[DFT (r²SCAN+U)] spinel MnFe2O4, start: r²SCAN+U: Hubbard-corrected r2SCAN band gap underlying one-shot GW = 0.93 eV
[DFT (r²SCAN+U)] ZnFeF4 [#65], start: r²SCAN+U: Hubbard-corrected r2SCAN band gap underlying one-shot GW = 1.64 eV